## a free-standing (111) film of 5 cation layers cut from polar orthorhombic (Pca21) ZrO2, polar axis c, with 1 HF taken up on each face per 46 Å² cell
r²SCAN+rVV10 results
remark: not checked against measurements; it may have no barrier to the lower form; only metastable
mean bond length of F bound to 1 cation (at the polarization's positive face): 2.00 Å
mean Bader charge of F bound to 1 cation (at the polarization's positive face): -0.75 e
average M–O_2c bond length on the positive polar face: 2.02 Å
average Bader charge of 2-fold coordinated O on the positive polar surface: -1.27 e
average M–O_3c bond length on the positive polar face: 2.15 Å
average Bader charge of 3-fold coordinated O on the positive polar surface: -1.33 e

## a free-standing (101) film of 5 cation layers cut from tetragonal (P42/nmc) Hf0.5Zr0.5O2, indexed on a 3.6 × 3.6 × 5.2 Å cell, Hf and Zr in alternate planes, with 1 × (O replaced by 2 F) on each face per 45 Å² cell
r²SCAN+rVV10 results
remark: not checked against measurements
mean bond length of F bound to 1 cation (at the face with the higher vacuum level): 1.90 Å
mean Bader charge of F bound to 1 cation (at the face with the higher vacuum level): -0.68 e
average bond length of 2-fold coordinated F at the surface with the higher vacuum level: 2.26 Å
average Bader charge of F bonded to 2 cations at the surface with the higher vacuum level: -0.79 e
average bond length of 3-fold coordinated O at the surface with the higher vacuum level: 2.15 Å
average Bader charge of O bonded to 3 cations at the surface with the higher vacuum level: -1.32 e